{"compound": "4H-SiC", "system": "v_Si center, 4H polytype, charge -1, spin 3/2, on the hexagonal site of Si, about C3v symmetry, nucleus: Si with 4 C at 1.88 to 1.89 Å, 4.74 Å from the atom with the most spin, mean of 3 alike", "method": "r2SCAN on HSE06 geometries", "remark": "the isotropic part lacks core polarization", "Si-29 contact hyperfine constant [MHz]": 0.68, "²⁹Si dipolar hyperfine coupling T (A∥ = a_iso + 2T) [MHz]": -0.06}
{"compound": "diamond cubic Si", "space_group": "Fd-3m", "system": "Ta on Si's site, charge 0, spin 1/2, about D2d symmetry, nucleus: Si with 4 Si at 2.35 to 2.36 Å, 3.9 Å from the atom with the most spin, mean of 8 alike", "method": "PBEsol on HSE06 geometries", "remark": "the isotropic part lacks core polarization", "Si-29 contact hyperfine constant [MHz]": -40.0, "²⁹Si dipolar hyperfine coupling T (A∥ = a_iso + 2T) [MHz]": -1.05}
{"compound": "β-Si3N4", "system": "Al_Si center, charge 0, spin 1/2, about Cs symmetry, nucleus: Si with 4 N at 1.73 to 1.74 Å, 3.36 Å from the atom with the most spin, mean of 4 alike", "method": "r2SCAN on HSE06 geometries", "remark": "the isotropic part lacks core polarization", "Si-29 contact hyperfine constant [MHz]": 5.44, "²⁹Si dipolar hyperfine coupling T (A∥ = a_iso + 2T) [MHz]": -0.46}
{"compound": "quartz (SiO2)", "space_group": "P3_221", "system": "Sc_Si center, charge 0, spin 1/2, about C1 symmetry, nucleus: Si with 4 O at 1.60 to 1.63 Å, 4.17 Å from the atom with the most spin", "method": "HSE06", "remark": "HSE06, which gave the structure, may spread the hole too far; the isotropic part lacks core polarization", "Si-29 contact hyperfine constant [MHz]": 0.88, "²⁹Si dipolar hyperfine coupling T (A∥ = a_iso + 2T) [MHz]": -0.17}
{"compound": "sinoite (Si2N2O)", "system": "Cu_Si center, charge 0, spin 3/2, about C1 symmetry, nucleus: Si with 1 O at 1.62 Å and 3 N at 1.71 to 1.73 Å, 3.16 Å from the atom with the most spin", "method": "PBEsol on HSE06 geometries", "remark": "the isotropic part lacks core polarization", "Si-29 contact hyperfine constant [MHz]": 5.04, "²⁹Si dipolar hyperfine coupling T (A∥ = a_iso + 2T) [MHz]": -0.43}
{"compound": "zinc-blende Si0.5Ge0.5", "system": "v_Si center, an ordered alloy, charge -2, spin 1, about C3v symmetry, nucleus: Si with 4 Ge at 2.40 to 2.44 Å, 4.45 Å from the atom with the most spin, mean of 3 alike", "method": "HSE06", "remark": "the ground state is unsure; rough, as it's sensitive to the k-mesh; the isotropic part lacks core polarization", "Si-29 contact hyperfine constant [MHz]": -5.43, "²⁹Si dipolar hyperfine coupling T (A∥ = a_iso + 2T) [MHz]": -1.05}